DFT results

At the r2SCAN+rVV10 level, RhNbF8 (P-1) shows a volume of 13.6 Å³/atom.